{"formula": "BaSrIr2Ge6", "sg": "Amm2", "xc": "optPBE-vdW", "formation energy [eV/atom]": -0.5}
{"formula": "Li2PdF3Cl", "sg": "Amm2", "xc": "HSE06 hybrid DFT", "formation energy [eV/atom]": -2.0}
{"formula": "ordered In0.8Al0.2Sb", "sg": "R3m", "xc": "PET-OMAD-S (machine-learned potential)", "formation energy [eV/atom]": -0.1}
{"formula": "MgCu2GeTe3Se", "sg": "Cm", "xc": "PET-OMAD-S (machine-learned potential)", "formation energy [eV/atom]": -0.3}
{"formula": "Sc4Al3GaO12 (scandium aluminum gallium oxide)", "sg": "P-1", "xc": "optB88-vdW", "remark": "doubtful: it includes the strain energy of another functional's geometry", "formation energy [eV/atom]": -3.5}
{"formula": "Hf-Nb-Pt compound Hf2Nb3Pt", "sg": "R-3m", "xc": "WC", "remark": "doubtful: it includes the strain energy of another functional's geometry", "formation energy [eV/atom]": -0.3}
{"formula": "Hf-Ru-Au compound Hf2RuAu", "sg": "Fm-3m", "xc": "TM", "formation energy [eV/atom]": -0.5}
{"formula": "RbAgC2 (rubidium silver carbide)", "sg": "P4/mmm", "xc": "r2SCAN+SOC", "formation energy [eV/atom]": 0.3}
{"formula": "Cs2CdZnP2", "sg": "P-6m2", "xc": "r2SCAN meta-GGA", "formation energy [eV/atom]": -0.5}
{"formula": "CaGaAlS4", "sg": "P4/nbm", "xc": "r2SCAN meta-GGA", "formation energy [eV/atom]": -1.5}
{"formula": "Sc4Te3 (scandium telluride)", "sg": "R-3m", "xc": "SCAN", "remark": "doubtful: it includes the strain energy of another functional's geometry", "formation energy [eV/atom]": -1.0}
{"formula": "Ga3Al5As4Sb4", "sg": "R3m", "xc": "PBEsol+D3(BJ)", "remark": "doubtful: it includes the strain energy of another functional's geometry", "formation energy [eV/atom]": -0.1}